Computed values

r²SCAN run on Cu9Pd2Pt in P4/mmm, tetragonal, neutral Cu vacancy (site 4 of 4), supercell of 48 atoms finished: mean outward shift of the defect site's first shell of neighbours = -0.024 Å, largest shift of a host atom = 0.067 Å
HSE run on O3SrV in P2_1/m, monoclinic, Bi replacing vanadium, 1/6 substitution finished: substitution energy = 6.5 eV
HISS run on NiSn2 in Pnma, (010) surface, 6.0 Å film finished: theoretical band gap = 0.0 eV
PET-OMAD-S (machine-learned potential) run on Ag12AlZn3 in P4/mmm, tetragonal, neutral Ag vacancy (site 5 of 5), 32-atom simulation cell, with respect to the elemental phases finished: defect formation energy = 0.8 eV
HSE run on Pd5SnY in P4/mmm, tetragonal, neutral Pd vacancy (12-fold site), supercell of 28 atoms finished: density of states within about 0.4 eV of the Fermi level = 0.171 states/eV per atom
GGA-PBEsol run on Cl5Cs2NbO in I4mm, tetragonal, Se replacing Cl (site 1 of 2), 1/20 substitution finished: substitution energy = 3.2 eV
r²SCAN run on Al5NiTi in R3m, rhombohedral finished: lattice constant a = 2.847 Å, lattice constant c = 45.21 Å
TM run on CaPd3Si2 in Imm2, Hf substituting for Ca (site 2 of 2), 1 in 6 finished: density of states within about 0.4 eV of the Fermi level = 0.426 states/eV per atom